Simulation summary

DFT (PBEsol) gives rock-salt silver(I) chloride a static permittivity of 12.4. As measured, AgCl (Fm-3m) has a static permittivity of 11.2 (298 K).